First-principles data

r²SCAN predicts that Zn2SnSiN4 (Pc) has a net magnetic moment μ of 0.00 μ_B/atom.
r2SCAN+rVV10 gives GdRuGa3 (Pm-3m) a bulk modulus B of 123 GPa.
r²SCAN gives the (0001) surface of YGa3 (P63/mmc) a specific surface energy of 1.17 J/m2.
rev-vdW-DF2 predicts that Th2AsN2 (P-3m1) has a V/N of 20.5 A^3/atom.
Slack's formula on r2SCAN's elastic constants gives pseudobrookite-type magnesium dititanate a lattice thermal conductivity estimated with the Slack equation at 300 K of 9.2 W/(m K).
HSE predicts that CsGdBeTe3 (Cmcm) has a computed E_gap of 2.06 eV.
r2SCAN+rVV10 predicts that TlLaS2 (R-3m) has a r2SCAN-BTE κ_l ∥ a at 300 K of 2.05 W/(m K), a component of the lattice thermal conductivity tensor along b at 300 K (DFT-r2SCAN, BTE) of 2.05 W/(m K), a lattice thermal conductivity along the c axis at 300 K (BTE, r2SCAN) of 1.16 W/(m K), a Λ_50 at 300 K (phonon BTE, r2SCAN) of 8.5 nm, a lattice contribution to the thermal conductivity at 300 K (directional average, single isotope per element, r2SCAN + BTE) of 1.76 W/(m K) and a four-phonon contribution to the total scattering rate of heat-carrying phonons at 300 K (BTE, r2SCAN) of 19.9 %.
r2SCAN+rVV10 gives the MnFeGa2 (1 0 0) surface (P4/mmm) a specific surface energy of 1.74 J/m2.
HSE predicts that CuGa2AsSe2 (I-4m2) has a heat of formation of -0.56 eV per atom.
r2SCAN+rVV10 predicts that Ta3Be2 (P4/mbm) has a heat of formation of -0.20 eV per atom.
r²SCAN predicts that CoGe2 (cobalt digermanide) (Fm-3m) has a relative spread of the superconducting gap over the Fermi surface (r2SCAN, with any SOC correction) of 62 %, a clean-limit London penetration depth (r2SCAN, with any spin-orbit correction) of 43 nm, a clean-limit coherence length (r2SCAN, with any SOC correction) of 304 nm, a λ_ep⟨(ħω)²⟩ in r²SCAN, including any correction for spin–orbit coupling of 200 meV², a logarithmic moment ω_log of the Eliashberg spectral function at the r2SCAN level, after any spin-orbit correction of 15.6 meV and a J_d (clean limit) of 17.7 MA/cm².
r2SCAN+rVV10 predicts that the ZnAlAsTe (11-20) surface (R3m) has an E_vac − E_VBM of 5.44 eV.
r²SCAN predicts that CaPr2BeO5 (Pna2_1) (remark: 4f moments left out) has a net magnetic moment μ of 0.00 μ_B/atom.
r2SCAN, with independent particles gives Cr2B3 (Cmcm) an imaginary part of the film's refractive index at 193 nm of 1.91 and a film refractive index at 193 nm of 1.86.
r²SCAN predicts that NaScTe2 (R-3m) has a net magnetic moment μ of 0.00 μ_B/atom.
optB86b-vdW predicts that ilmenite-type calcium stannate has a heat of formation of -2.44 eV per atom.
r²SCAN gives Sc4In2O9 (P-3c1) a net magnetic moment μ of 0.00 μ_B/atom.
r2SCAN+rVV10 predicts that Cu2ZrSe3 (C2/m) has an elastic shear modulus of 26 GPa and an elastic modulus of 67 GPa.
r²SCAN predicts that LaFe9Si4 (I4/mcm) has an elastic shear modulus of 64 GPa and an elastic modulus of 162 GPa.
r²SCAN predicts that TiCrC2 (R-3m) has a bandwidth of hyperbolic dispersion of 0.00 eV, a metric chroma (C*) of 3, a CIELAB L* of 76, an a* (+ red, − green) of -2, a b* of -1.4 and a minimum plasma energy over polarizations of 4.27 eV.
HSE predicts that Y2GaTe (Cmcm) has a MFP below which phonons contribute 50% of κ_lat at 300 K (HSE06, BTE) of 22.7 nm and a 4ph share of the total scattering rate of heat-carrying phonons at 300 K (HSE06 phonon BTE) of 12.7 %.
r²SCAN gives SrY4Se5 (R-3m) a v_F (rms) of 5.94 10⁵ m/s.
r²SCAN gives the PaSc2Fe (0 2 1) surface (Pnma) a specific surface energy of 1.42 J/m2.
HSE predicts that Mg(N3)2 (magnesium azide) (Fddd) has a V/N of 20.2 A^3/atom.
GGA-PBEsol predicts that Li2CuSb (F-43m) has an elastic shear modulus of 39 GPa and an elastic modulus of 97 GPa.
Boltzmann equation in r2SCAN+U predicts that double perovskite Ba2NiMoO6 (temperature: 300, grain: 50) has an average phonon linewidth-to-frequency ratio at 300 K from the Boltzmann transport equation with r2SCAN+U of 1.49 % and a wave-like tunneling fraction of the lattice thermal conductivity at 300 K from the Boltzmann transport equation with r2SCAN+U of 4.71 %.
r2SCAN+rVV10 predicts that K2LiAlAs2 (Ibam) has a heat of formation of -0.80 eV per atom.
GGA-PBEsol gives YHf3N4 (Cmmm) a bulk modulus B of 254 GPa.
r²SCAN predicts that LiSrCd4 (P6/mmm) has a bulk modulus B of 36 GPa.
r²SCAN predicts that inverse perovskite Sc3InC has a heat of formation of -0.81 eV per atom.
r²SCAN predicts that ScTi4N6 (C2/m) has an elastic shear modulus of 165 GPa and an elastic modulus of 398 GPa.
r²SCAN predicts that Cs2Au4Cd5 (Fmmm) has a V/N of 29.4 A^3/atom.